Computed values

DFT (r2SCAN) predicts that CaAuCd in Pnma has an interband ε2 (3 eV) of 5.6 and an interband ε2 (5 eV) of 4.5.